[LAK] B2Si13Sn15 (space group P1), pair in the middle configuration: theoretical highest occupied to lowest unoccupied eigenvalue gap = 0.000 eV
[GGA-PBEsol] ReMnGe2 (001) surface (space group P21), thickness t = 9.6 Å: average DOS within approximately ±0.2 eV of the Fermi level = 0.652 states/eV per atom, spin polarisation near the Fermi level = -4.80 %, highest spin magnetic moment among all atomic sites = 2.622 Bohr magnetons
[GGA-PBE] MnLaSi2 (001) surface (space group Cmcm), thickness t = 4.0 Å: E_surf = 1.35 J m-2
[GGA-PBEsol] Al11Ni2TaTi2 (space group P4mm), neutral V_Al defect (site 7 of 7), 32-atom supercell, elemental reference states (remark: doubtful: it includes the strain energy of another functional's geometry): ΔEf = 0.55 eV
[GGA-PBE] WMoO6 (space group P4mm), V substituting for Mo, 1 in 4: a-axis lattice constant = 5.310 Å, c = 4.077 Å, average nearest-neighbor distance at the 5-coordinate dopant site = 1.831 Å, relative change in volume per atom = -0.520 %
[GGA-PBEsol] SrHBr (100) surface (space group P4/nmm), thickness t = 8.4 Å: electron affinity χ = 1.53 eV
[GGA-PBEsol] cubic SnTe (001) surface, thickness t = 9.6 Å (remark: doubtful: it includes the strain energy of another functional's geometry): E_surf = 0.27 J m-2
[GGA-PBE] TiZrSi4 (010) surface (space group Amm2), thickness t = 5.4 Å: average DOS within approximately ±0.2 eV of the Fermi level = 0.795 states/eV per atom
[GGA-PBE] Nb3TaC4 (space group P-6m2), neutral Nb_i defect, 32-atom simulation cell: average DOS within approximately ±0.4 eV of the Fermi level = 0.403 states/eV per atom
[GGA-PBEsol] InGa2AlP4 (space group Cm), (010) surface, 3.9 Å film: theoretical smallest direct gap = 2.020 eV
[MS2] hexagonal close-packed Ru (0001) surface, thickness t = 17.0 Å: work function = 5.04 eV [experiment: work function 5.4 eV (hcp, single crystal, (0001) face)]
[r²SCAN] Pd3Lu (space group Pm-3m), neutral V_Lu defect, 32-atom simulation cell: average displacement of first-nearest-neighbor atoms away from the defect site = -0.045 Å, maximum host-atom displacement = 0.045 Å